First-principles data

According to transition-state theory on rev-vdW-DF2//r2SCAN+rVV10, the reaction O-WCl4* + H2O → O-WCl3(OH)* + HCl (co-reactant's ligand exchange; following O-H* + WCl5 → O-WCl4* + HCl; the grafted W is bonded to one O of the surface) on hydroxylated α-Al2O3(0001), with 15.3 bridging OH per nm² (1.37 nm² cell) (remark: r2SCAN+rVV10 missed its lab check on barriers) has a log10 of the rate constant in s⁻¹ from the adsorbed state at 300 °C of 5.8 and a log10 of the rate constant in s⁻¹ from the adsorbed state at 400 °C of 6.8.
At the r2SCAN+rVV10 level, the band of the rock of CH3 bonded to N (mixed with the rock of CH3 bonded to C; the lower in wavenumber of 2 such; 6 modes per cell) at the reacting site after the step N-H* + Hf(NEtMe)4 → N-Hf(NEtMe)3* + HNEtMe on Si(100)-(2×1), with one NH2 and one H on each dimer, and every NH2 on the same side of the row (1.2 nm² cell) (remark: the product may have lower forms) shows a harmonic band position averaged over modes with intensities as weights of 1112 cm^-1 and a harmonic freq. (deuterated, H → D) of 880 cm^-1.
At the hybrid DFT (HSE06) level, P on Ge's site next to Sb on Si's site in zinc-blende SiGe (F-43m) (an ordered alloy, charge +1, spin 1/2, about C3v symmetry, nucleus: Si with 4 Ge at 2.40 Å, 10.25 Å from the atom with the most spin, mean of 3 alike) shows an atomic spin population (Voronoi partitioning) of 0.008 electrons, a l = 0 projected spin population in the atom's PAW sphere of 0.001 electrons and a N$_{p}$↑ − N$_{p}$↓ in the atom's PAW sphere of 0.002 electrons.
At the DFT (r2SCAN) level, a Ga atom (bonded to 4 O; to 5 O without the defect; 2.12 Å from the defect) at an O vacancy (charge +2; the missing O was bonded to 2 In and 1 Ga; nearest metals Ga at 2.1 Å, In at 2.2 Å, In at 2.3 Å, In at 3.1 Å and Zn at 3.4 Å) in amorphous 3:1:1 indium-gallium-zinc oxide (remark: such values missed their lab check; a learned potential made the glass) shows a gallium-71 quadrupolar coupling C_Q of 9.2 MHz and an EFG asymmetry parameter η of 0.62.
According to PBEsol on HSE06 geometries, Mg on Hf's site next to Si on Hf's site in HfO2 (Pca21) (charge -3, spin 1/2, about C1 symmetry, nucleus: Mg with 6 O at 2.11 to 2.27 Å, part of the defect, 3.19 Å from the atom with the most spin) (remark: the electron may be partly the host's own) has an atomic spin population (Voronoi partitioning) of 0.004 electrons.
At the DFT (LDA) level, Ba-doped rock-salt CaO (4 Ba replacing Ca in 16 formula units) (one quasi-random cell, stress-free, space group P1, pseudocubic axes a ≤ b ≤ c, single domain at 0 K and fixed strain) (remark: not checked against measurements) shows an a-axis relative permittivity between −1 and +1 MV/cm of 23.7, an induced dipole moment per unit volume along a at 1 MV/cm (stiffer bias polarity) of 2.00 μC/cm², a dielectric energy density under 1 MV/cm applied in the less polarizable sense along a of 0.99 J/cm³, an induced polarization along the a axis at 1 MV/cm for the softer field polarity of 2.03 μC/cm² and an energy storage density at 1 MV/cm along the a axis, in the softer sense of 1.01 J/cm³.
At the ωB97M-V/SMD//B3LYP-D4 with 12 explicit outer waters level, the reaction [Hg(NH$_{2}$OH)(H$_{2}$O)$_{5}$]²⁺ + NH$_{2}$OH ⇌ [Hg(NH$_{2}$OH)$_{2}$(H$_{2}$O)$_{2}$]²⁺ + 3 H$_{2}$O in aqueous solution (ligand, in any protonation state: hydroxylamine) (remark: this method missed its lab check; the method's mean absolute error on like measurements is 2.5 log units) shows a decadic logarithm of the complexation constant at 25 °C of 3.9 and a standard Gibbs free energy of reaction at 25 °C of -22.1 kJ/mol.
According to r2SCAN+rVV10, the band of the antisymmetric Ti-O stretch of O bonded to C and Ti (mixed with the O-C stretch of CH3 bonded to O; one mode per cell) at the reacting site after the step Hf-O-H* + Ti(OMe)4 → Hf-O-Ti(OMe)3* + MeOH (earlier: HfCl4 binds at O-H and loses Cl as HCl, then H2O replaces the grafted group's Cl with OH, releasing HCl (three times)) on α-cristobalite SiO$_{2}$(101) with a single-silanol density of 4.9 nm⁻² (1.6 nm² cell) (remark: such values missed their lab check in r2SCAN+rVV10; the product may have lower forms) has an ω$_{harm}$ of 642 cm^-1 and a harmonic freq. (deuterated, H → D) of 615 cm^-1.